DFT results

HISS run on Sr2NiO3Cl (P4/nmm) finished: net magnetic moment μ = 0.14 μB/atom
HISS run on Fe4IrAl5 (P4/mmm), (110)-oriented surface, thickness t = 6.1 Å finished: net magnetic moment μ = 0.99 μB/atom
DFT-HSE06 run on VSn2 (P6422), (0001) surface, 7.3 Å film finished: net magnetic moment μ = 0.95 μB/atom
DFT-HSE06 run on ZrCrAlC (P-6m2) finished: net magnetic moment μ = 0.44 μB/atom